Calculated properties

[r2SCAN meta-GGA] NbNi₄Rh in F4̄3m, no. 216: CIE 1976 lightness = 84, a* (CIELAB colour) = 1, yellowness (b*) = 0.00, chroma C* = 1